First-principles data

Ni3Ga in contact with 6H-SiC(000-1) | r²SCAN with HSE06 band edges (remark: this method failed its lab check) | electron injection barrier 0.82 eV | hole injection barrier 2.09 eV
InBi in contact with SiGe(001) | r²SCAN with HSE06 band edges (remark: this method failed its lab check) | electron injection barrier 0.85 eV | hole injection barrier 0.19 eV
Al substituting for Si at the C54-TiSi2(010)/Si(001) interface, 1.35 × 10¹⁴ atoms per square centimeter | DFT-r2SCAN (remark: the contact is strongly strained; an idealized interface; this method failed its lab check) | E(Si site, interior of Si) − E(main interface site) 1.66 eV | relative energy (Si site in the 7th atomic layer of Si vs. main interface site) 1.45 eV | solute energy relative to the main interface site (Si site, third atomic layer on the Si side) 0.75 eV | energy at the substitutional site in the second Si atomic layer relative to the main interface site 0.39 eV | E(Si site, 1st atomic layer of Si) − E(main interface site) 0.00 eV | segregation-profile energy at the Si site in the bulk-like region of C54-TiSi2, zero at the main interface site 0.83 eV
Sb2S3(100) grown on ZnGeAs2(110) | r²SCAN+rVV10 | work of separation (WoS) 0.50 J/m² | shortest film–substrate distance 2.28 Å | interface dipole Δ -0.42 eV
TaTe4(110)/GaBO3(10-14) Schottky contact | r²SCAN+rVV10 with HSE06 band edges (remark: this method failed a lab check: a barrier's change between two metals on one substrate) | electron injection barrier 2.01 eV | hole injection barrier 4.30 eV
Mg2Y on GaN(10-10) | DFT-r2SCAN | interfacial energy σ -1.34 J/m²
substitutional Sc impurity (Ga or In site) at the In0.25Ga0.75N/GaN(0001) interface, 2.85 × 10¹⁴ atoms per square centimeter | DFT-r2SCAN (remark: a nearly equal site gives another shift) | E_rel (Ga site, GaN interior, main interface site = 0) 0.11 eV | impurity energy on the gallium sublattice in the fifth atomic plane of GaN, referenced to the principal interfacial site 0.10 eV | energy on the Ga site in the third GaN atomic layer relative to the main interface site 0.08 eV | energy change on moving the impurity from the main interface site to the Ga site in the first atomic layer of GaN 0.01 eV | energy at the Ga site in the second atomic layer of In0.25Ga0.75N relative to the main interface site 0.10 eV | energy at the In site in the second atomic layer of In0.25Ga0.75N relative to the main interface site 0.00 eV
MgNb2O6(100) grown on SnNb2O6(100) | r²SCAN+rVV10 | work of separation (WoS) 1.79 J/m² | shortest film–substrate distance 1.99 Å | interface dipole Δ -1.58 eV
CaO2(001) grown on SiGe(110) | r²SCAN+rVV10 with HSE06 band edges | VBM of CaO2 relative to SiGe -2.35 eV | CBM of CaO2 relative to SiGe 1.75 eV
Mo(100)/Ca4As2O(001) Schottky contact | r²SCAN+rVV10 with HSE06 band edges (remark: this method failed a lab check: a barrier's change between two metals on one substrate) | electron injection barrier -0.04 eV | hole injection barrier 1.90 eV
Y0.5La0.5ScO3/Ca0.5Ba0.5TiO3, (001) orientation, at the in-plane lattice constant of Y0.5La0.5ScO3 | a dielectric-dependent hybrid + spin-orbit coupling | VBM of Y0.5La0.5ScO3 relative to Ca0.5Ba0.5TiO3 -0.269 eV | theoretical E_g(Y0.5La0.5ScO3) 6.313 eV | theoretical E_g(Ca0.5Ba0.5TiO3) 3.293 eV
4H-SiC with an amorphous Y0.8Ti0.2O1.6 overlayer | DFT-r2SCAN (remark: a learned potential made the glass) | density ρ of the insulating film 4.732 g cm⁻³ | high-frequency dielectric constant of the insulator 3.959
RuAl(110) on Ta-ended TaN(10−12) (tungsten carbide structure) | r²SCAN+rVV10 | interfacial spacing d 2.01 Å
PtAl(110) grown on TlF3(101) | r²SCAN+rVV10 | shortest film–substrate distance 1.67 Å | interface dipole Δ -1.95 eV
TaN(11-20) [P-6m2] grown on Ca2GeO4(010) | r²SCAN+rVV10 (remark: this method failed a lab check: work of separation) | work of separation (WoS) 2.01 J/m²
largely disordered CaRu on amorphous ZrO2, with 7 O/nm² at the interface | DFT-r2SCAN (remark: a learned potential made the glass) | work function Φ of the detached electrode 2.976 eV